| Compound | Symmetry | Functional | Remark | Result |
|---|---|---|---|---|
| ScSb<sub>3</sub>Te<sub>6</sub> | R-3m | optB86b-vdW | - | density ρ 6.09 g/cm³; ΔE vs. competing phases 14 meV/atom |
| Mg2HgSe3 | Cc | G0W0 with spin-orbit coupling | - | calculated E<sub>g</sub> 2.60 eV |
| Ga3AsTeSe2 | Cm | HSE06 | - | calculated E<sub>g</sub> 1.48 eV |
| trirutile-type Ta<sub>2</sub>MgO<sub>6</sub> | - | r2SCAN with independent particles and HSE06's gap, where absorption reaches 1 per μm | 0.58 eV above the gap | absorption onset (α = 1 μm⁻¹) 5.02 eV |